Simulation summary

crystal  case  theory  remark  result
reaction MoO(OH)* → MoO* + OH* on Mo/Si-terminated tetragonal MoSi2(110)  -  optB88-vdW//rev-vdW-DF2  this method puts whole depositions too far uphill  reaction energy at infinite separation of the adsorbed species 1.20 eV
SiO2(101) (α-cristobalite) with 4.9 F nm⁻²  ligand transfer F* + AlCl(CH3)2 → Cl* + AlF(CH3)2, which hands Cl to a top Si atom (originally bonded to 3 O and 1 F), surface area of 1.63 nm² per cell  r2SCAN+rVV10  not checked against measurements; the by-product is still bonded  final-state energy before desorption, relative to the separated reactants -0.03 eV; desorption energy of the product molecule 0.35 eV
the reaction CH3C(C)CHC(CH3)CH2O* → CH3C(C)CHC(CH3)CHO* + H* on Ru(0001)  -  r2SCAN+rVV10//rev-vdW-DF2  not checked against measurements  reaction energy at infinite separation of the adsorbed species -0.42 eV
Ti(NH3)Cl(ad) → Ti(HCl)(NH2)(ad) on TiN(100) (N/Ti-terminated)  -  RPBE//rev-vdW-DF2  this method puts whole depositions too far uphill  reaction energy at infinite separation of the adsorbed species 1.67 eV
Mo(CO)(NO)(ads) → Mo(NO)(ads) + CO(ads) on Mo(321)  -  optB88-vdW//rev-vdW-DF2  this method puts whole depositions too far uphill; a ligand is bound by another atom than usual  reaction energy at infinite separation of the adsorbed species 0.37 eV
Si(100)-(2×1), with one Cl on each dimer atom  reaction MoO2Cl2 → MoOCl* + O* + Cl* (in which further bonds part too, opening one of the surface's Si-Si bonds, with one of its O inserted into a bond of the surface), 1.18 nm² cell  HSE06-D3(BJ)//r2SCAN+rVV10  not checked against measurements; other bonds change too  ΔE_rxn (separated reactants → adsorbed products) 0.53 eV
amorphous Al2O3 surface bearing 7.2 OH groups per nm²  reaction OH* + PhCOOH → C7H5O2* + H2O (PhCOOH = benzoic acid), A = 1.11 nm² per cell  ωB97M-V//r2SCAN+rVV10  not checked against measurements; one patch of a glass that a learned potential made; other bonds change too; the slab has a lower form  reaction energy from the separated reactants to the separated products -0.87 eV; desorption energy E_des of the gas-phase product 0.34 eV
Ta(CH3O)3* → Ta(CH3O)2* + CH3O* on Al-terminated Al3Ta(110)  -  rev-vdW-DF2  this method puts whole depositions too far uphill  reaction energy at infinite separation of the adsorbed species 0.34 eV
wz-CoO(0001) with 5.7 bridging OH nm⁻², as a model of the native oxide on cobalt  reaction HfCl4 → HfCl3* + Cl* at a full inhibitor layer of acetic acid (bound by AcOH + OH* → C2H3O2* + H2O; 5.7 per nm²), A = 1.40 nm² per cell  HSE06-D3(BJ)//r2SCAN+rVV10  not checked against measurements; in the adsorbed product the ligand only bridges to the surface  ΔE_rxn (separated reactants → adsorbed products) 0.30 eV
*CH3CC → *CH2CC + *H on the Ni/Si-terminated NiSi(111) facet  -  rev-vdW-DF2  not checked against measurements  reaction energy at infinite separation of the adsorbed species -0.28 eV
the reaction WI3* → WI2* + I* on W(110)  -  RPBE//rev-vdW-DF2  this method puts whole depositions too far uphill; a bond is so stretched that an adsorbate may be little more than its pieces  reaction energy at infinite separation of the adsorbed species -0.16 eV
elementary step W(CO)6* + * → W(CO)5* + CO* on tetragonal WSi2(112) with Si termination  -  r2SCAN+rVV10//rev-vdW-DF2  this method puts whole depositions too far uphill  reaction energy at infinite separation of the adsorbed species -0.49 eV
fluorine-passivated wurtzite ZnO(10-10) with 11.9 fluorine atoms per nm²  ligand transfer F* + CCl4 → Cl* + CFCl3, which hands Cl to a top Zn atom (originally bonded to 4 F and 1 O), surface area of 1.34 nm² per cell  rev-vdW-DF2//r2SCAN+rVV10  not checked against measurements; the product has a lower form; the surface is metastable, as it has a lower form  reaction energy from the separated reactants to the separated products 0.21 eV; desorption energy of the product molecule 0.47 eV
clean Si(001)-(2×1) surface with Bi as the topmost atomic layer  reaction 2 Bi (top layer) → Bi2(g) + a dimer vacancy (desorption of a group V dimer) at the two atoms of one dimer (bare Bi and bare Bi), A = 2.36 nm² per surface cell  RPBE//r2SCAN+rVV10  not checked against measurements; for the first to leave a perfect terrace; its electronic state is in doubt  reaction energy to the separated products 1.85 eV
the reaction Al(CH3)3Cl* + Ti(CH3)Cl2* → Ti(CH3)2Cl2* + Al(CH3)2Cl* on Al-terminated Al3Ti(110)  -  optB88-vdW//rev-vdW-DF2  this method puts whole depositions too far uphill; an adsorbate has partly split  reaction energy at infinite separation of the adsorbed species -0.50 eV
SiHF3_ad → SiF3_ad + H_ad on TiSi2(021) (C49 phase, Si termination, axes b > c > a)  -  RPBE//rev-vdW-DF2  not checked against measurements  reaction energy at infinite separation of the adsorbed species -0.43 eV
hydroxylated anatase TiO2(001), with 4.7 terminal OH per nm²  etch step *Ti + *OH + HF(g) + H2O(g) → *Ti-F + H2O(g) + H2O(g) (HF turning OH into H2O, with H2O as the proton's relay), 1.28 nm² cell  ωB97M-V//r2SCAN+rVV10  not checked against measurements; other bonds change too  reaction energy from the separated reactants to the separated products -0.43 eV; final-state energy before desorption, relative to the separated reactants -1.26 eV; co-desorption energy of the two gaseous products 0.83 eV
OSG (SiCOH) with one methyl group per three Si atoms (modeled as Si30C10O55H30)  reaction Si-CH3 + HF → Si-F + CH4 of one molecule with one Si-CH3 bond, for one representative 1.83 Å Si–C bond, attacked Si coordinated by 3 O and 1 C, leaving C by 3 H and 1 Si, at 110°, 110° and 112° to the breaking bond  r2SCAN on r2SCAN+rVV10 geometries  the same calculation in r2SCAN+rVV10 missed its lab check on reaction energies; the glass is a bond-switching model  reaction energy (relative to the gas-phase molecule and pristine glass, by-product in the gas phase, negative if exothermic) -1.62 eV
splitting of adsorbed TaCl5 into adsorbed TaCl4 and one chlorine adatom on the nitrogen-terminated (10-11) plane of epsilon-phase TaN  -  RPBE//rev-vdW-DF2  this method puts whole depositions too far uphill  reaction energy at infinite separation of the adsorbed species -1.73 eV
Cl* + HI* → I* + HCl* on Rh(111)  -  optB88-vdW//rev-vdW-DF2  not checked against measurements  reaction energy at infinite separation of the adsorbed species -0.49 eV
otherwise hydrogen-terminated 4H-SiC(000-1) surface with steps one bilayer high  reaction CH3* + H* → CH2* + H2(g) (elimination from an adsorbed fragment; the group's H leaves with the other site's H, and its C atom bonds to that site) at two neighbouring atoms of a step's edge (Si-CH3 and Si-H), A = 2.62 nm² per surface cell  RPBE//r2SCAN+rVV10  not checked against measurements  reaction energy to the separated products 2.32 eV; E_rxn, adsorbed final state, no desorption 2.34 eV; desorption energy E_des (gaseous product) -0.03 eV
the reaction SiHI* → SiH* + I* on Si-terminated CoSi2(111)  -  rev-vdW-DF2  not checked against measurements  reaction energy at infinite separation of the adsorbed species -0.34 eV
adsorbate-free amorphous HfO2  reaction Hf(NMe2)4 → Hf(NMe2)3* + NMe2* (Hf(NMe2)4 = tetrakis(dimethylamido)hafnium), A = 1.19 nm² per cell  rev-vdW-DF2//r2SCAN+rVV10  not checked against measurements; one patch of a glass that a learned potential made; other bonds change too  reaction energy from the separated reactants to the adsorbed products, with the surface annealed -3.88 eV
formation of adsorbed EtCp and SiCl from adsorbed cyclo[C(CH2CH3)(SiCl)CHCHCHCH] on CsCl-type RuSi(110) terminated by both ruthenium and silicon  -  rev-vdW-DF2  not checked against measurements  reaction energy at infinite separation of the adsorbed species 0.12 eV